First-principles data

According to r2SCAN meta-GGA, Bi1 In1 O4 [Cmmm] has a cell parameter a of 6.794 Å, a unit-cell parameter b of 7.052 Å, a lattice constant c of 3.346 Å, a volumetric mass density of 8.033 g/cm^3, a mean distance to the closest neighbouring atom of 2.102 Å and an average nearest-neighbor distance around Bi (CN = 6) of 2.117 Å. At the HSE06 hybrid DFT level, Al2 In2 N7 Sc3 [R-3m] shows a cell parameter a of 3.119 Å, a lattice constant c of 53.59 Å, a volumetric mass density of 5.698 g/cm^3, a mean distance to the closest neighbouring atom of 2.186 Å, a smallest first-neighbour distance of indium of 2.266 Å and a longest In–neighbour distance in the first coordination sphere of 2.292 Å. According to r2SCAN meta-GGA, Cd2 Hf1 O6 Sn1 [R3] (+1.5% biaxial strain in the (0001) plane) has a cell parameter a of 5.618 Å, a lattice constant c of 13.98 Å, a volumetric mass density of 8.059 g/cm^3, a mean distance to the closest neighbouring atom of 2.100 Å, a smallest first-neighbour distance of cadmium of 2.235 Å and a longest Cd–neighbour distance in the first coordination sphere of 2.243 Å. At the r2SCAN meta-GGA level, In1 N3 Sc2 [Cmcm] shows a cell parameter a of 4.562 Å, a unit-cell parameter b of 13.66 Å, a lattice constant c of 4.551 Å, a volumetric mass density of 5.781 g/cm^3 and a mean distance to the closest neighbouring atom of 2.230 Å. At the r2SCAN meta-GGA level, As1 Br2 Cl4 Cs2 Na1 [I4/mmm] shows a cell parameter a of 7.483 Å, a lattice constant c of 11.06 Å, a volumetric mass density of 3.567 g/cm^3 and a mean distance to the closest neighbouring atom of 2.811 Å. At the r2SCAN meta-GGA level, Ga4Te3Se3 [P1] (at 2 GPa) shows a cell parameter a of 6.867 Å, a unit-cell parameter b of 6.918 Å, a lattice constant c of 6.943 Å, a volumetric mass density of 5.473 g/cm^3, a mean distance to the closest neighbouring atom of 2.439 Å and a smallest first-neighbour distance of gallium of 2.336 Å. According to r2SCAN meta-GGA, As1 Mo1 P1 [Cmc21] (-0.75% biaxial strain in the (001) plane) has a cell parameter a of 3.179 Å, a unit-cell parameter b of 11.43 Å, a lattice constant c of 5.181 Å, a volumetric mass density of 7.125 g/cm^3, a mean distance to the closest neighbouring atom of 2.348 Å and a smallest first-neighbour distance of phosphorus of 2.288 Å. According to r2SCAN meta-GGA, SrMg2Ag4 [I4/mmm] has a cell parameter a of 7.235 Å, a lattice constant c of 5.692 Å, a volumetric mass density of 6.328 g/cm^3 and a mean distance to the closest neighbouring atom of 2.859 Å.